Simulation summary

We ran r2SCAN on r2SCAN+rVV10 geometries on an N atom (in F2N; bonded to 2 F, and to C of the surface) of reacted NF3 (split into CH3F2N (with CH3 from the slab, with no bond to the surface) and F (on Si)) on α-cristobalite SiO₂(101) surface with 2.4 OSi(CH3)3 and 2.4 OH groups per nm² (at a coverage of 0.61/nm²) (remark: one of several forms of this termination; other products may be lower; less sure, as electrons probably drifted into a level that the hole pulls down) and found that its Bader charge on core-ionised N, counting the hole's positive charge is 0.06 e and its screening electrons gained by the adsorbate with the core hole (Bader count, which overstates charge transfer) is 0.42.
When an isolated neutral Cl–Re atom pair (vs. Ecm, classical scattering on the repulsive part of V(r), lowest state found) is calculated with scalar-relativistic Hartree-Fock (remark: not checked against measurements), the transport cross section at 100 eV is 4.24 Å², the transport cross section at 300 eV is 2.61 Å², the transport cross section at 1000 eV is 1.39 Å² and the transport cross section at 3000 eV is 0.712 Å².
When a substitutional Ge impurity at the N site (Ge_N) in wurtzite AlN in P6₃mc, #186 (spin magnetic moments of 0 and 1 μB in charge states +5 and +4, respectively) is calculated with r²SCAN (remark: one charge is never the lowest (negative U); an unsure charge correction; the carrier changes its orbital on the way; one vibration describes it poorly; such barriers missed their lab check, and real ones can be far lower), the Marcus activation energy for electron capture by the defect in charge state +5 is 1.05 eV, the classical thermal barrier for hole capture from the 1D configuration-coordinate model, starting charge state +4 is 0.30 eV and the Marcus hole-capture barrier, q = +4 is 0.11 eV.
We ran r2SCAN ΔSCF on HSE06 geometries on a Si atom (bonded to 1 H at 1.52 Å, 1 O at 1.72 Å and 3 Si at 2.35 to 2.43 Å; bonded to the added H; 0.5 Å into the Si from the interface) at interstitial H (charge -1; 0.1 Å into the Si from the interface) in a stack of SiO₂/Si(110) interface (remark: atoms' shifts narrowly missed their lab check; one small model of the interface; the frozen core made Si's shifts 12% too large in test molecules) and found that its change in the same atom's Si 2p binding energy on introducing the defect is -0.92 eV.
When wurtzite GaN with Gd on 16.7% of the cation sites ((0001) film at -3% biaxial strain, one quasi-random Ga40Gd8N48 cell, single domain) is calculated with r²SCAN (remark: not checked against measurements), the piezoelectric tensor element e33 is 0.49 C/m2, the piezoelectric tensor element e31 is -0.67 C/m2, the piezoelectric tensor element e15 is -0.54 C/m2 and the piezoelectric stress constant e31,f of a clamped thin film is -0.85 C/m2.
When a substitutional Ti impurity at the Zr site (Ti_Zr) in monoclinic ZrO₂ in P2₁/c, #14 (charge +1, spin 1/2, about C1 symmetry, nucleus: O with 3 Zr at 2.05 to 2.14 Å, 2.74 Å from the atom with the most spin) is calculated with DD-PBE0 on HSE06 geometries (remark: a lower, rearranged state exists), the ¹⁷O hyperfine coupling (Axx + Ayy + Azz)/3 is -2.20 MHz, the b(¹⁷O) in A∥ = a + 2b is -4.00 MHz, the quadrupolar coupling constant χ of oxygen-17 is -0.55 MHz and the ∫(ρ↑ − ρ↓) dV over the atom's Voronoi cell is 0.021 electrons.
When the gas-phase dissociative ionization e⁻ + InCp → In + Cp⁺ + 2 e⁻ is calculated with B2GP-PLYP-D3(BJ)//ωB97X-D3(BJ) (remark: not checked against measurements), the reaction threshold energy from thermochemistry at 0 K is 11.52 eV.
When an In atom (bonded to 5 O at 2.04 to 2.20 Å) in amorphous In-Ga-Zn oxide (In:Ga:Zn = 4:2:3) (defect-free, quenched sample 3) is calculated with HSE06 on r2SCAN geometries (remark: such values missed their lab check, which had only other elements; a learned potential made the glass), the ¹¹⁵In nuclear quadrupole coupling constant (C_Q) is -213 MHz.